First-principles data

Sr2OTe (#63), (110) facet, 12.2 Å film / MS-B86bl / E_vac − E_VBM: 4.26 eV
ordered In0.5Al0.5Se (#9), (010) facet, 13.0 Å film / r2SCAN / E_vac − E_VBM: 5.17 eV
Cs2HgClBr3 (Immm), (100) surface, 13.6 Å film / HISS+SOC / E_vac − E_VBM: 6.14 eV
CdZn3Se2Te2 (R3m), (11-20) surface, 4.2 Å film / vdW-DF3-opt1 / E_vac − E_VBM: 5.74 eV
cubic PdRb2I6, (111) facet, 12.8 Å film / r2SCAN / E_vac − E_VBM: 5.72 eV
Ti2FeO5 (#63), (001) facet, 20.0 Å film / r2SCAN+rVV10 / E_vac − E_VBM: 4.01 eV
Zr2TiO6 (P42/mnm), (100) surface, 4.8 Å film / PBEsol / E_vac − E_VBM: 7.75 eV
AuGeP2 (I-42d), (110) surface, 7.8 Å film / PBEsol / E_vac − E_VBM: 5.15 eV
Mg3Se2Te (#9), (010) facet, 13.0 Å film / r2SCAN+rVV10 / E_vac − E_VBM: 6.35 eV
NbSrNO2 (#108), (100) facet, 5.5 Å film / r2SCAN / E_vac − E_VBM: 4.46 eV
Ge2STe (P21/m), (010) surface, 6.0 Å film / HSE06 / E_vac − E_VBM: 5.23 eV
CdAt2, 2D form / PBEsol / E_vac − E_VBM: 5.72 eV